DFT results

MoRu6Al5 (space group Immm), (0 0 1) slab, 6.3 Å film
functional: PBEsol
specific surface energy: 2.5 J/m2

hexagonal PdTe, (11-20) slab, 6.2 Å film
functional: HSE06
remark: doubtful: it includes the strain energy of another functional's geometry
specific surface energy: 0.5 J/m2

PdTl2 (space group I4/mcm), (1 0 1) slab, 8.7 Å film
functional: PBEsol
specific surface energy: 0.6 J/m2

Sc2CuS (space group Cmcm), (0 0 1) slab, 11.2 Å film
functional: HSE06
remark: doubtful: it includes the strain energy of another functional's geometry
specific surface energy: 1.2 J/m2

monoclinic CeNbO4, (0 1 0) slab, 5.6 Å film
functional: PBEsol
specific surface energy: 1.2 J/m2

GaAs (space group P4_2/mnm), (1 0 0) slab, 10.4 Å film
functional: LDA
remark: doubtful: it includes the strain energy of another functional's geometry
specific surface energy: 0.5 J/m2
experiment: GaAs (F-43m): surface energy = 0.87 J/m² ((110) face, fracture energy, fracture experiments)

MgAg2Cu (space group Fm-3m), (110) surface, 8.9 Å film
functional: EAM (force field)
specific surface energy: 0.7 J/m2

Nb2MoCo (space group Fm-3m), (1 1 0) slab, 8.8 Å film
functional: r2SCAN
remark: doubtful
specific surface energy: 2.6 J/m2

Ti2TaNb3 (space group P-1), (001) surface, 13.8 Å film
functional: r2SCAN-L
remark: doubtful: it includes the strain energy of another functional's geometry
specific surface energy: 2.1 J/m2

Sr2CoWO6 (space group I4/m), (1 0 0) slab, 5.5 Å film
functional: r2SCAN+rVV10
remark: not the ground state
specific surface energy: 1.1 J/m2

LuWO4 (space group P2/c), (0 1 0) slab, 5.5 Å film
functional: r2SCAN
specific surface energy: 0.9 J/m2

monazite-type PbSeO4, (0 0 1) slab, 10.5 Å film
functional: HSE06
specific surface energy: 0.2 J/m2

CuInGa3 (space group P2_1/m), (0 1 0) slab, 7.8 Å film
functional: HSE06
remark: doubtful: it includes the strain energy of another functional's geometry
specific surface energy: 0.7 J/m2

TaVO5 (space group P4/n), (1 0 0) slab, 3.4 Å film
functional: SevenNet-0 (machine-learned potential)
remark: doubtful: the cell's symmetry or starting geometry may have kept it from a lower structure
specific surface energy: 1.3 J/m2

Mo2IrNiGe2 (space group P-4m2), (0 0 1) slab, 6.3 Å film
functional: HSE06
remark: doubtful: it includes the strain energy of another functional's geometry
specific surface energy: 1.4 J/m2

Ta3Mo2 (space group I4/mmm), (110) surface, 9.1 Å film
functional: r2SCAN
specific surface energy: 2.8 J/m2

Sc6MoAs2 (space group P-62m), (10-10) slab, 6.3 Å film
functional: PBEsol
specific surface energy: 1.1 J/m2

Sc4Rh2Ga (space group R-3m), (0001) surface, 7.3 Å film
functional: HSE06
remark: doubtful: it includes the strain energy of another functional's geometry
specific surface energy: 1.1 J/m2

YScN2 (space group C2/m), (010) surface, 9.9 Å film
functional: PBEsol
specific surface energy: 2.3 J/m2

L12 NbIr3, (3 1 1) slab, 4.7 Å film
functional: BLYP
remark: doubtful: it includes the strain energy of another functional's geometry
specific surface energy: 2.5 J/m2

SrNbIr (space group P4/nmm), (1 0 0) slab, 11.3 Å film
functional: r2SCAN+D3(BJ)
specific surface energy: 1.6 J/m2

SrPdTe (space group I4_1md), (1 1 0) slab, 14.1 Å film
functional: PBEsol
specific surface energy: 0.6 J/m2

AgCdGaTe3 (space group Cm), (0 1 0) slab, 8.9 Å film
functional: PBEsol
specific surface energy: 0.3 J/m2

LuCuIn (space group P-62m), (10-10) surface, 18.9 Å film
functional: AM05
remark: doubtful: it includes the strain energy of another functional's geometry
specific surface energy: 1.7 J/m2

PdNi4Cu4 (space group I4/mmm), (0 0 1) slab, 7.1 Å film
functional: PBEsol
specific surface energy: 2.2 J/m2

NbPdSi (space group Pnma), (0 1 0) slab, 9.4 Å film
functional: HSE06
remark: doubtful: it includes the strain energy of another functional's geometry
specific surface energy: 2.5 J/m2

Ra2PbTeO6 (space group Fm-3m), (1 1 0) slab, 9.2 Å film
functional: r2SCAN+rVV10
specific surface energy: 1.0 J/m2

Rh2NiGa3 (space group P4/mmm), (1 0 1) slab, 11.3 Å film
functional: PBEsol
specific surface energy: 2.0 J/m2

TmVO4 (space group I41/a), (001) surface, 5.5 Å film
functional: N12
remark: doubtful: it includes the strain energy of another functional's geometry
specific surface energy: 0.5 J/m2

AgBi2S3Cl (space group P21/m), (010) surface, 7.9 Å film
functional: LAK
remark: doubtful: it includes the strain energy of another functional's geometry
specific surface energy: 0.3 J/m2

Cd5STe4 (space group Cm), (0 1 0) slab, 6.8 Å film
functional: PET-OMat-S+D3(BJ) (machine-learned potential)
specific surface energy: 0.4 J/m2

Li2O (space group Fm-3m), (3 1 1) slab, 13.8 Å film
functional: r2SCAN
specific surface energy: 1.7 J/m2